| crystal | space group | functional | θD^el [K] |
|---|---|---|---|
| Sc-Hf-Zr compound ScHfZr2 | Pnma, orthorhombic | PBEsol | 299.4 |